Calculated properties

formula & space group & case & observed & functional & remark & result \\
\hline
copper disulfide & Pnnm & (100) face, 11.8 Å slab & - & PBE & - & density of states within about 0.2 eV of the Fermi level 0.457 states/eV per atom \\
HfZrS4 & P2/m & - & - & r2SCAN+D3(BJ) & - & lattice constant a 5.850 Å; lattice constant b 3.646 Å; lattice constant c 6.311 Å \\
SnSSe & P21/m & sheet, 2 layers & - & PBE+D3(BJ) & - & mean distance to the nearest neighbour 2.628 Å; height between the outermost atoms 9.191 Å; mean spacing of the layers 5.961 Å \\
Nb6AsP5 & Imm2 & - & - & PBEsol & - & volume 15.8 Å³ per atom \\
iron trigallide & P4$_{2}$/mnm & Mn at the Fe position, 25% Mn-doped & - & LDA & - & net spin moment of the cell 1 μB; largest spin moment on one atom 1.044 μB \\
NiAl & R-3m & (10-10) surface, 3.9 Å film & - & PBE & - & density of states within about 0.2 eV of the Fermi level 0.688 states/eV per atom \\
chalcopyrite silver aluminum telluride & - & (110) face, 8.8 Å slab & bulk AgAlTe2 (chalcopyrite, I-42d): band gap = 2.35 eV & PBEsol & - & computed smallest direct gap 1.456 eV \\
ordered W$_{0.5}$Mo$_{0.5}$Se$_{2}$ & Pmma & 2D sheet, N = 3 layers & - & HSEsol & - & electron affinity 3.91 eV \\
ordered Ba$_{0.5}$Sr$_{0.5}$Zr$_{0.5}$Ti$_{0.5}$O$_{3}$ & F$\bar{4}$3m & - & - & PBE & - & electron effective mass 0.62 electron masses \\
Hf2NO & R-3m & - & - & PBEsol & - & volume 11.4 Å³ per atom \\
RuPtAl2 & Fm-3m & Cu substituting for Pt, 1 in 8 & - & r2SCAN & - & density of states within about 0.4 eV of the Fermi level 0.293 states/eV per atom \\
Ga$_{2}$Ca & P6$_{3}$/mmc & (10$\bar{1}$0) face, 15.7 Å slab & - & LDA & doubtful: it includes the strain energy of another functional's geometry & surface energy 1.58 J/m² \\